{"compound": "BuOH adsorbed on amorphous Al2O3 with 7.2 OH per nm²", "system": "molecular adsorption, coverage 0.90 nm⁻²", "method": "HSE06-D3//r2SCAN+rVV10", "remark": "not checked against measurements; one small patch, and a learned potential made the glass; the surface is metastable, as it has a lower form", "Ead (negative values indicate attraction to the surface) [eV]": -1.30}
{"compound": "CO adsorbate on a clean In0.5Ga0.5As(110) substrate", "system": "molecular adsorption, coverage 0.69 nm⁻²", "method": "ωB97M-V//r2SCAN+rVV10", "remark": "the same calculation in r2SCAN+rVV10 missed its lab check; the alloy is an ordered stand-in", "Ead (negative values indicate attraction to the surface) [eV]": -0.29}